Relaxed structures from a DFT study of Ir on Si's site in Si3N4 (P63/m)

They can include metastable forms, forms that only their symmetry keeps from distorting, and reference structures, such as a clean host or a free molecule. Many lattices were held, and may come from another functional. Learned potentials proposed many of the starting structures, and made any amorphous part.

A supercell with the defect (1 Ir, 96 N and 71 Si atoms, charge -2, net moment 3 μB), relaxed in HSE06:
168
Lattice="0 -13.173 0 11.4082 -6.5865 0 -3.8027 6.5865 11.6245" pbc="T T T"
Si 5.416 -14.676 0.728
Si 10.039 -14.334 0.714
N 5.215 -12.952 0.732
N 1.361 -11.236 0.732
Si -0.211 -10.504 0.736
N 4.805 -8.741 0.723
N 7.582 -8.743 0.71
Si 1.588 -8.113 0.73
Si 9.186 -8.108 0.724
Si 6.209 -7.719 0.714
N 1.454 -6.391 0.726
N 9.004 -6.374 0.731
N 5.225 -4.582 0.732
Si 3.633 -3.908 0.725
N 3.826 -2.187 0.732
Si 2.451 -1.137 0.743
N 8.634 -15.379 0.751
Si 7.342 -10.466 0.759
N 0.018 -8.81 0.772
N 1.019 -2.081 0.76
N 8.787 -11.204 1.018
N 10.392 -17.598 2.191
Si 7.825 -15.851 2.19
N 6.242 -15.133 2.187
N 2.431 -13.368 2.2
N 10.036 -13.403 2.203
Si 5.154 -12.003 2.191
Si 2.198 -11.655 2.185
Si 9.786 -11.679 2.227
N 3.772 -10.971 2.177
N 6.471 -10.911 2.225
Si 4.013 -9.261 2.178
N 2.428 -8.564 2.186
N 10.033 -8.538 2.18
N 6.188 -6.787 2.175
Si 1.368 -5.422 2.158
Si 8.988 -5.438 2.187
Si 6.03 -5.063 2.175
N -0.014 -4.385 2.201
N 2.786 -4.402 2.161
N 7.615 -4.394 2.201
Si 0.204 -2.669 2.174
N 8.63 -15.356 3.648
Si 5.396 -14.691 3.635
Si 10.036 -14.335 3.641
N 5.203 -12.968 3.638
N 1.362 -11.216 3.638
Si -0.216 -10.501 3.641
Si 7.39 -10.51 3.634
N 7.608 -8.79 3.625
N 4.811 -8.748 3.63
Si 1.591 -8.103 3.63
Si 9.194 -8.113 3.631
Si 6.23 -7.751 3.619
N 1.413 -6.377 3.622
N 9.011 -6.386 3.641
N 5.176 -4.617 3.607
Si 3.589 -3.915 3.619
N 1.016 -2.169 3.635
N 3.806 -2.199 3.633
Si 2.426 -1.158 3.639
N 8.963 -11.235 3.709
N 0.007 -8.793 3.659
Si 5.179 -12.016 5.088
Si 2.209 -11.656 5.082
N 3.797 -10.976 5.074
N 6.574 -10.995 5.099
Si 4.013 -9.258 5.078
N 2.428 -8.553 5.085
N -1.393 -6.805 5.103
N 6.213 -6.803 5.065
Si 1.378 -5.429 5.075
Si 8.978 -5.437 5.094
Si -1.596 -5.081 5.123
Si 6.009 -5.08 5.052
N -0.005 -4.392 5.105
N 2.773 -4.404 5.064
N 7.601 -4.395 5.079
Si 0.207 -2.675 5.084
Si 7.817 -2.68 5.095
N -1.375 -1.968 5.085
N 6.234 -1.966 5.088
N 2.397 -0.207 5.09
N -1.025 2.17 5.094
N 8.624 -15.348 6.546
N 5.204 -12.971 6.537
N 1.374 -11.202 6.53
Si -0.215 -10.502 6.545
Si 7.391 -10.505 6.543
N 0.005 -8.79 6.548
N 4.826 -8.765 6.523
N 7.613 -8.794 6.516
Si 1.592 -8.104 6.537
Si 9.198 -8.107 6.54
Si -1.375 -7.749 6.548
Si 6.237 -7.748 6.528
N 1.405 -6.381 6.529
N 9.018 -6.38 6.547
N 5.158 -4.646 6.463
Si 3.585 -3.92 6.531
N 1.007 -2.16 6.533
N 3.803 -2.198 6.532
Si 5.392 -1.524 6.542
Si 2.422 -1.16 6.54
N 8.968 -11.222 6.566
Si 5.981 -5.094 7.945
N 2.666 -4.32 7.939
Si 5.185 -12.022 7.99
N 3.812 -10.979 7.96
N 6.588 -11.011 7.994
Si 4.022 -9.262 7.981
N 2.438 -8.548 7.985
N -1.369 -6.785 7.987
N 6.234 -6.817 7.966
Si 1.353 -5.417 7.976
Si -1.603 -5.072 8.008
N -0.029 -4.386 8.002
N 7.59 -4.386 7.976
Si 0.211 -2.675 7.988
Si 7.809 -2.671 8.005
N -1.373 -1.977 7.984
N 6.229 -1.951 7.993
N 2.381 -0.197 7.983
Si -2.437 1.162 8.011
Si 2.227 1.526 7.974
N -1.016 2.18 8.001
N 4.979 -4.621 9.152
Si 7.395 -10.505 9.447
N 0.023 -8.775 9.445
N 4.831 -8.792 9.42
N 7.624 -8.811 9.402
Si 1.613 -8.089 9.444
Si -1.351 -7.726 9.441
N 1.415 -6.365 9.437
Si 3.536 -3.878 9.407
N 1.002 -2.154 9.443
Si -2.214 -1.527 9.44
Si 5.383 -1.521 9.449
Si 2.405 -1.131 9.446
N -2.35 0.196 9.444
N 5.2 0.213 9.444
N 1.422 2.004 9.419
Si -0.17 2.678 9.438
N -2.784 4.503 9.419
Si 6.237 -7.747 9.456
N -2.441 -4.65 9.46
N 3.778 -2.154 9.453
Si 5.185 -12.015 10.9
N 3.815 -10.966 10.894
N 6.59 -11.001 10.904
Si 4.044 -9.245 10.897
N 2.453 -8.533 10.898
N 6.221 -6.931 10.897
N -1.366 -6.789 10.905
Si 1.383 -5.413 10.897
Si -1.592 -5.073 10.907
Ir 6.017 -4.813 10.895
N -0.012 -4.386 10.9
N 2.734 -4.352 10.896
Si 0.204 -2.672 10.896
N -1.385 -1.986 10.897
N 6.261 -1.905 10.899
N 2.359 -0.175 10.892
Si -2.324 1.158 10.897
Si 2.225 1.548 10.889
N -0.866 2.109 10.894
N -3.48 2.333 10.904
Si -3.536 3.987 10.902
